Formula & Symmetry & System & Method & Remark & Result \\
\hline
monoclinic HfO$_2$ & - & Ir$_{i}$ center, M$_{tot}$ = 1 μ_B at q = +4, M$_{tot}$ = 0 μ_B at q = +3 & HSE & an unsure charge correction & (+4/+3) defect level above the top of the valence band 0.79 eV; (+4/+3) defect level below the bottom of the conduction band 4.93 eV \\
amorphous Si3N4 with 4.3 NH2 and 4.3 NH per nm² & - & reaction N-H* + MoO2Cl2 → N-MoO2Cl* + HCl at a full inhibitor layer of HCOOH (bound by HCOOH + NH2* → CHO2* + NH3; 4.3 per nm²), 1.16 nm² cell, gas at 10 Pa & transition-state theory on HSE06-D3(BJ)//r2SCAN+rVV10 & not checked against measurements; an unconfirmed saddle; its edge-sharing tetrahedra may be unusually reactive; one patch of a glass that a learned potential made; the separated products may be too high; the slab has a lower form; with estimated vibrations & base-10 logarithm of the per-site net rate in s⁻¹ at 250 °C, assuming no competing reactions -2.0; base-10 logarithm of the per-site net rate in s⁻¹ at 400 °C, assuming no competing reactions -1.6; base-10 logarithm of the per-site net rate in s⁻¹ at 550 °C, assuming no competing reactions -1.3 \\
gaseous YCl2(OiPr) & - & name: dichloro(isopropoxo)yttrium & B2GP-PLYP-D3(BJ)//ωB97X-D3(BJ) & not checked against measurements & vertical ionization potential 10.38 eV; adiabatic ionization potential 9.51 eV; vertical first electron affinity 0.92 eV; adiabatic electron affinity E$_{ea}$ 1.09 eV; negative-ion vertical detachment energy 1.29 eV \\
isolated neutral B–Br atom pair & - & lowest-energy state found, zero impact parameter, as a function of c.m. collision energy & scalar-relativistic CCSD(T) & not checked against measurements & distance of closest approach r$_0$ at E = 1000 eV 0.359 Å; distance of closest approach r$_0$ at E = 3000 eV 0.2143 Å \\
5-layer stack of MoS2 in AbA BcB CbC BaB AbA stacking & - & stacking written from the bottom layer up, anion sites capitalized & HSE06 on r2SCAN+rVV10 geometries & not checked against measurements & Γ-point valence band edge referenced to the upper vacuum level -5.796 eV; proportion of the valence-band-edge state localised in layer 1 from the bottom 3 %; proportion of the valence-band-edge state localised in layer 2 from the bottom 16 %; proportion of the valence-band-edge state localised in layer 3 from the bottom 35 %; proportion of the valence-band-edge state localised in layer 4 from the bottom 36 %; proportion of the valence-band-edge state localised in layer 5 from the bottom 9 % \\
vacant Al site on the Al/Hf-terminated (111) facet of HfAl (structure type CrB) & - & lowest-energy termination, no surface reconstruction & GGA-PBEsol & the same calculation in r2SCAN missed its lab check on pure metals' adatoms; the path runs obliquely to this direction & barrier height for migration along the [10$\bar{1}$] direction 1.68 eV; activation energy Q for [10$\bar{1}$] diffusion, formation plus migration, at exact stoichiometry and 300 °C 2.61 eV; migration energy barrier transverse to [10$\bar{1}$] 1.68 eV; activation energy Q for diffusion transverse to [10$\bar{1}$], formation plus migration, at exact stoichiometry and 300 °C 2.61 eV \\
α-quartz SiO$_2$ & P3$_2$21 & Mg$_{Si}$–As$_{Si}$ pair, charge 0, spin 1/2, about C1 symmetry, nucleus: Si with 4 O at 1.61 Å, 1.61 Å from the atom with the most spin & HSE & HSE06, which gave the structure, may spread the hole too far & Voronoi spin population of the atom 0.000 electrons; local s-channel spin population (PAW-sphere projection) -0.003 electrons; p contribution to the site's PAW-sphere spin magnetisation -0.004 electrons; N$_d$↑ − N$_d$↓ in the atom's PAW sphere 0.003 electrons \\
loss of one F atom from adsorbed SiFCH₃ to the Co/Si-terminated CoSi(100) surface, leaving SiCH₃* and F* & - & - & optB88-vdW//rev-vdW-DF2 & not checked against measurements & reaction energy with each species adsorbed separately 0.36 eV \\
SiH$_2$⁺ + Br + 2e⁻ channel in electron ionization of gaseous SiH$_2$Br & - & - & B2GP-PLYP-D3(BJ)//ωB97X-D3(BJ) & not checked against measurements & 0 K thermochemical limit for the reaction 11.95 eV \\
InGaZnO4 & P2/m & Sn on Ga's site next to a vacancy of O, with its cations ordered, on the O site with 1 Ga + 3 In neighbours at a mean 2.15 Å, net spin 0 μB at charge +3 and 1 μB at charge +2, in a metastable form at charge +2 & HISS & one charge is never the lowest (negative U); the pair isn't bound at some charges; this method missed its lab check & (+3/+2) defect level above the top of the valence band 2.29 eV; (+3/+2) defect level below the bottom of the conduction band 1.75 eV \\
surface-hydroxylated m-ZrO$_2$($\bar{1}$11) (4.5 OH_br/nm²) & - & C atom (in C5H6OZr; bonded to H, 2 C and Zr; one of 5 alike) of the adsorbed product of the step (O)2Zr(C5H5)(NMe2)* + H2O → (O)2Zr(C5H5)(OH)* + HNMe2 (earlier: ZrCp(NMe2)3 binds at O-H and loses NMe2 as HNMe2, then the grafted group loses NMe2 as HNMe2 to another O-H), at a coverage of 0.75/nm² & PBEsol ΔSCF on r2SCAN+rVV10 geometries & not checked against measurements; the product may have lower forms & core-level C 1s binding-energy shift (relative to C bonded to H, 2 C and Zr in gaseous ZrCp(NMe2)3) -0.58 eV \\
oxygen-vacancy–hydrogen complex near the interface of an amorphous HfO$_2$ film on amorphous In$_3$GaZn$_2$O$_8$ & - & 1.2 Å into the a-In$_3$GaZn$_2$O$_8$ from interface 1 & HSE & one site in one model; the passivant doesn't stay bonded at the defect; not checked against measurements & E$_{bind}$ of H (isolated-atom reference, positive = stable against loss of the atom), same charge +1 with and without the atom 3.59 eV \\
formation of Mo(C$_6$H$_6$)* and NH$_3$* from Mo(C$_6$H$_6$)(NH$_3$)* on the Mo/N-terminated (001) facet of β-phase Mo$_2$N & - & - & rev-vdW-DF2 & - & d$_{TS}$(Mo-N), breaking bond 2.56 Å; abs(ν$_{imag}$) at the TS, rigid slab 154 cm-1; net adsorbate charge at the transition state from Bader analysis -0.77 e; zero-point vibrational energy correction to the forward reaction barrier -0.06 eV \\
ZnTe & F$\bar{4}$3m & Cu substituting for Zn at the (111) coherent twin boundary, twinned by rotation, not reflection, net charge -1 & r²SCAN & not checked against measurements & dopant segregation energy at the site closest to the fault plane, taken from the side of the polar fault with the lower dopant energy, negative values meaning segregation is favored 0.019 eV; minimum segregation energy over sites near the planar fault, for the side of the polar fault on which the defect has the lower energy, negative if bound to the fault 0.009 eV \\
alpha-As$_2$Te$_3$ & C2/m & Si$_{As}$ center, at the 4i position with 6 Te nearest neighbours at 2.87 Å on average & r2SCAN+rVV10 with HSE06 band edges & a charge may not be stable; such peaks were too low in GaN; this method missed its lab check on levels & luminescence peak if a centre of charge -1 captures a hole radiatively 0.40 eV \\
otherwise H-covered Si(110) & - & band of the Si-H stretch of SiH bonded to three Si (2 modes per cell) at the reacting site after the step SiH3CH3(g) → SiH2CH3* + H* (at two bonded surface atoms (bare Si and bare Si)), 1.3 nm² cell & r2SCAN+rVV10 & not checked against measurements; this method's intensities are noisy on Si and Ge, and weak ones by twofold or more; the product may have lower forms & IR intensity per cell from the dynamic dipole normal to the surface 17 km/mol \\